Simulation summary

Ta3Ni2C3 (I4/mmm) by DFT (r2SCAN) → density 12.60 g/cm³, cohesive energy 7.48 eV/atom, states at Fermi level 0.43 per eV per atom
Rb₂BaS₂ (P3̄m1, No. 164) by DFT (r2SCAN) → density 3.48 g/cm³, energy above competing phases 82 meV/atom, cohesive energy 3.50 eV/atom
Ni₂FeSe₂ (Ibam, No. 72) by DFT (r2SCAN) → largest atomic moment 3.00 μB, magnetisation 0.00 T, size of the spin polarisation at Fermi level 0.0 %, lead of parallel spins over the best other order -24.4 meV per magnetic atom
LaAuSi (I41md) by DFT (r2SCAN) → magnetic moment 0.0 μB per atom
Fe₇RhH (I4̄m2, No. 119) by DFT (r2SCAN) → magnetic moment 2.2 μB per atom
Ti₂HgH₂ (I4/mmm, No. 139) by rev-vdW-DF2 → magnetic moment 0.0 μB per atom
sulfamide (O₂N₂H₄S) by DFT-PBE → volume 11 Å³ per atom
K₃AuCl₂ (I4/mmm, No. 139) by hybrid DFT (HSE06) → calculated band gap 3.5 eV
LiThON (R3̄m, No. 166) by an optimally tuned hybrid with spin-orbit coupling → calculated band gap 4.5 eV
Nb₂Mo₂O₁₁ (C2/m, No. 12) by DFT (r2SCAN) → volume 14 Å³ per atom
H2SiO2 (P6122) by DFT (r2SCAN) → volume 11 Å³ per atom
rock salt barium oxide by hybrid DFT (HSE06) → calculated least direct gap 3.32 eV; vs measured: smallest direct gap 3.98 eV (NaCl type, single crystal, 2 K, direct gap at X point)
nickel manganite (Imma, No. 74) by PBE+U → magnetic moment 0.9 μB per atom; vs measured: NiMn2O4 (phase not stated): saturation moment per atom 0.25 μB (4.2 K, cation distribution parameter y = 0.93)
Hg2NiWO6 (Imm2) by DFT (r2SCAN) → volume 13 Å³ per atom
La₂MgBe₂Si₂O₁₀ (P2₁/c, No. 14) by DFT (r2SCAN) → formation energy -3.3 eV per atom
TmPtP (P-6m2) by DFT (r2SCAN) (remark: 4f levels left out) → calculated band gap 0.0 eV
CuNiF₆ (P1̄, No. 2) by r²SCAN+U → swelling on filling with Li 6.4 %, mean voltage on filling with Li 6.08 V, mean binding energy of Li in the voids 6.08 eV per atom, Li atoms taken up per formula unit 0.5, energy above rivals once filled with Li 27 meV per atom
Rb₂YBiS₄ (R3̄m, No. 166) by hybrid DFT (HSE06) → calculated least direct gap 2.68 eV
tetragonal potassium bifluoride by DFT-PBE → formation energy -2.3 eV per atom; vs measured: formation enthalpy -927.7 kJ/mol (298.15 K)
Li₂LaCu (F4̄3m, No. 216) by DFT-PBEsol → formation energy 0.1 eV per atom
RbCd₄S₄Br (P3m1, No. 156) by hybrid DFT (HSE06) → calculated band gap 2.4 eV
Lu₃AuO₆ (C2/m, No. 12) by DFT (r2SCAN) → density 10.01 g/cm³, energy above competing phases 8 meV/atom, cohesive energy 6.31 eV/atom
InAsF6 (R-3) by hybrid DFT (HSE06) → calculated band gap 4.6 eV
Cs₄Ra₂SnAs₄ (Cc, No. 9) by r²SCAN+rVV10 → magnetic moment 0.0 μB per atom
Sc₅NiSi₄ (Cmcm, No. 63) by DFT-PBE → magnetic moment 0.0 μB per atom
Ti₅Ge₃ (P6₃/mcm, No. 193) by DFT (r2SCAN) → density 5.92 g/cm³, cohesive energy 5.13 eV/atom, states at Fermi level 0.551 per eV per atom
RbNa₂AuSi₄ (Pmmn, No. 59) by r²SCAN+rVV10 → magnetic moment 0.0 μB per atom
Li5Lu3V2O10 (P-1) by r²SCAN+U+rVV10 → density 6.51 g/cm³, energy above competing phases 68 meV/atom
Y2MnCrO6 (P21/c) by DFT (r2SCAN) → volume 11 Å³ per atom
CaPdPb (Pnma, No. 62) by DFT (r2SCAN) → formation energy -0.7 eV per atom
KGd₃S₅ (C2/m, No. 12) by DFT-PBE → largest atomic moment 6.89 μB, magnetisation 0.00 T, lead of parallel spins over the best other order -5 meV per magnetic atom
RuReCl₆ (P3̄1m, No. 162) by r²SCAN+rVV10 → largest atomic moment 1.58 μB, magnetisation 0.00 T